First-principles data

Ge(111), with one H on each top Ge atom, etch step (*Ge)SiH2F + HF(g) + H2O(g) → *GeH + H2O(g) + SiH2F2(g) (HF breaking the last Si-Ge back bond, with H2O as the proton's relay), 1.25 nm² cell by transition-state theory on HSE06-D3(BJ)//r2SCAN+rVV10 with a ωB97M-V cluster correction (remark: r2SCAN+rVV10 missed its lab check on barriers) => log₁₀ of the surface reaction rate constant k (s⁻¹) from the adsorbed state at 25 °C -3.2, log₁₀ of the surface reaction rate constant k (s⁻¹) from the adsorbed state at 250 °C 2.4, log₁₀ of the surface reaction rate constant k (s⁻¹) from the adsorbed state at 600 °C 5.3
(101) face of α-cristobalite (SiO$_2$) bearing 4.9 single silanols (≡Si–OH) per square nanometre, reaction O-SiHCl(OH)* + H2O → O-SiH(OH)2* + HCl (co-reactant's ligand exchange; following O-H* + SiHCl3 → O-SiHCl2* + HCl and then O-SiHCl2* + H2O → O-SiHCl(OH)* + HCl; the grafted Si is bonded to one O of the surface), periodic cell with a 1.63 nm² cross section by transition-state theory on RPBE//r2SCAN+rVV10 (remark: r2SCAN+rVV10 missed its lab check on barriers; a higher saddle may lie on the way; this method's largest rise lies between other states) => log10 k for the surface reaction of the adsorbed reactant (k in s⁻¹, 300 °C) 2.8, log10 k for the surface reaction of the adsorbed reactant (k in s⁻¹, 400 °C) 4.1
(0001)-oriented beta-Si$_3$N$_4$ with surface concentrations of 6.0 NH$_2$/nm2 and 6.0 NH/nm2, reaction N-H* + PO(OMe)3 → N-PO(OMe)2* + MeOH (first ligand exchange), periodic cell with a 1.50 nm² cross section by transition-state theory on HSE06-D3(BJ)//r2SCAN+rVV10 with a ωB97M-V cluster correction (remark: r2SCAN+rVV10 missed its lab check on barriers) => log10 k for the surface reaction of the adsorbed reactant (k in s⁻¹, 100 °C) -11.6, log10 k for the surface reaction of the adsorbed reactant (k in s⁻¹, 200 °C) -6.6, log10 k for the surface reaction of the adsorbed reactant (k in s⁻¹, 300 °C) -3.4, log10 k for the surface reaction of the adsorbed reactant (k in s⁻¹, 400 °C) -1.1